Simulation summary

formula  space group  method  remark  energy difference ΔE with respect to the Pmm2 arrangement having 0% dissimilar-atom pairs [meV per atom]
Nb2WReS8 (niobium tungsten rhenium sulfide)  Amm2, #38  GFN1-xTB (tight binding)  doubtful: it includes the strain energy of another functional's geometry  -61.30